r²SCAN-D4//ωB97X-D3(BJ) run on removal of one hydrogen atom from an isolated BH3(CO) molecule to leave BH2(CO) (remark: not checked against measurements) finished: bond dissociation energy at 0 K = 3.16 eV
ωB97M-V//ωB97X-D3(BJ) run on dissociation of gaseous NiCl2(AsH3) into NiCl2 and AsH3 (remark: not checked against measurements) finished: bond dissociation energy at 0 K = 0.61 eV
r²SCAN-D4//ωB97X-D3(BJ) run on the gas-phase dissociation SnCl2Br → SnClBr + Cl (remark: not checked against measurements) finished: bond dissociation energy at 0 K = 2.06 eV
r²SCAN-D4//ωB97X-D3(BJ) run on gas-phase dissociation GaMe2(NH3) → GaMe2 + NH3 (remark: not checked against measurements) finished: bond dissociation energy at 0 K = 0.60 eV
ωB97M-V//ωB97X-D3(BJ) run on the gas-phase dissociation SnH2(AsH3) → SnH2 + AsH3 (remark: not checked against measurements) finished: bond dissociation energy at 0 K = 0.45 eV
B2GP-PLYP-D3(BJ)//ωB97X-D3(BJ) run on the gas-phase dissociation SnH2(NCMe) → SnH2 + MeCN, NCMe: acetonitrile (remark: not checked against measurements) finished: bond dissociation energy at 0 K = 0.62 eV
r²SCAN-D4//ωB97X-D3(BJ) run on gas-phase dissociation AlH2(vinyl) → AlH(vinyl) + H (remark: not checked against measurements) finished: bond dissociation energy at 0 K = 3.45 eV
B2GP-PLYP-D3(BJ)//ωB97X-D3(BJ) run on removal of one oxygen atom from an isolated HfOBr2 molecule to leave HfBr2 (remark: not checked against measurements) finished: bond dissociation energy at 0 K = 7.43 eV
CCSD(T)//ωB97X-D3(BJ) run on removal of one fluorine atom from an isolated RuF2Cl2 molecule to leave RuFCl2 (remark: not checked against measurements; some of this molecule's thresholds have a large triples correction; a ground state's spin is unsure) finished: bond dissociation energy at 0 K = 3.10 eV
B2GP-PLYP-D3(BJ)//ωB97X-D3(BJ) run on the gas-phase dissociation Ag(MeCp) → Ag + MeCp (remark: not checked against measurements) finished: bond dissociation energy at 0 K = 1.53 eV
B2GP-PLYP-D3(BJ)//ωB97X-D3(BJ) run on gas-phase dissociation Mo(O)Me → MoMe + O (remark: not checked against measurements) finished: bond dissociation energy at 0 K = 6.23 eV
r²SCAN-D4//ωB97X-D3(BJ) run on gas-phase dissociation Sb(vinyl)Cl2 → Sb(vinyl)Cl + Cl (remark: not checked against measurements) finished: bond dissociation energy at 0 K = 3.32 eV
CCSD(T)//ωB97X-D3(BJ) run on gas-phase dissociation InH2(SiMe3) → InH(SiMe3) + H (remark: not checked against measurements) finished: bond dissociation energy at 0 K = 2.96 eV
B2GP-PLYP-D3(BJ)//ωB97X-D3(BJ) run on gas-phase dissociation c-C4H6F2 → C4H6F (SMILES F[C]1CCC1) + F, parent molecule: 1,1-difluorocyclobutane (remark: not checked against measurements) finished: bond dissociation energy at 0 K = 5.14 eV
PBE0-D3(BJ)//ωB97X-D3(BJ) run on gas-phase dissociation HMe-amd → CH3NHCNCH3 + CH3, parent molecule: N,N'-dimethylacetamidine (remark: not checked against measurements) finished: bond dissociation energy at 0 K = 3.70 eV
r²SCAN-D4//ωB97X-D3(BJ) run on dissociation of gaseous Hf(GeH3)Cl3 into HfCl3 and GeH3 (remark: not checked against measurements) finished: bond dissociation energy at 0 K = 2.55 eV